| Formula | Space group | Case | experimental value | Theory | Calculated bandgap [eV] |
|---|---|---|---|---|---|
| YBiCr2O6 | R3 | - | - | rVV10+U | 1.83 |
| rock-salt strontium oxide | - | - | band gap = 6.0 eV | DFT (PBE) | 3.30 |
| Ni2SnBi | P-6m2 | at 8 GPa | - | DFT (PBEsol) | 0.00 |
| TlAlSe2 | I4/mcm | - | - | HSE06 hybrid DFT | 0.80 |
| α-germanium monosulfide | - | - | band gap = 1.6 eV | B3LYP | 2.54 |
| alpha-PbO | P4/nmm | - | band gap = 1.9 eV (litharge (α, tetragonal)) | HSE06 hybrid DFT | 1.99 |
| Sr2FeOsO6 | P4/mmm | P4/mmm order with 67% unlike pairs | - | DFT (PBE) | 0.00 |
| InAlAsSb | Pmm2 | - | - | GW (G₀W₀@PBE) | 0.72 |
| cubic strontium hafnate | Pm-3m | - | band gap = 6.1 eV (cubic perovskite) | DFT (PBE) | 3.92 |
| WPtS4 | P-6m2 | -2% biaxial strain in the (0001) plane | - | GFN1-xTB (tight binding) | 0.00 |
| NbMoS2Se2 | Pm | - | - | HSEsol | 0.00 |
| h-BN | P63/mmc | +2.25% shear strain between [1-100] and [11-20] | unstrained BN (hexagonal, P63/mmc): band gap = 6.4 eV (approximate) | PBE0@PBE | 5.51 |
| Pt5SnPb | P4/mmm | - | - | DFT (PBE) | 0.00 |
| Y3Si6N11 | P4bm | at 12 GPa | - | HSE06@PBE | 4.41 |
| ScInSiGeO7 | P1 | - | - | r2SCANh | 4.93 |
| Cs2YAgF6 | Fm-3m | +3% biaxial strain in the (110) plane | - | HSE06@PBE | 5.29 |
| CoAg | P-6m2 | -3% uniaxial strain along [11-20] | - | r2SCAN meta-GGA | 0.00 |
| wurtzite AlAs | P63mc | - | AlAs (zincblende, F-43m): band gap = 2.13 eV (300 K) | HSE06 hybrid DFT | 2.42 |
| GaSbSe2Te | - | sheet, +3% biaxial strain in its plane | - | HSE06@PBE | 0.52 |
| KLaNb2O6 | P4/mmm | +3.6% shear strain between [001] and [100] | - | DFT (PBE) | 0.00 |
| CeMg | Pm-3m | - | band gap = 0 eV (CsCl type, a metal, no gap) | PW91 | 0.00 |
| In2B3NAs4 | R3m | - | - | r2SCAN+rVV10 | 0.00 |
| MgCdSn2O6 | R3 | at 2.5 GPa | - | DFT (PBEsol) | 1.78 |
| Ti5Mo2C3N4 | Cm | - | - | DFT-LDA | 0.00 |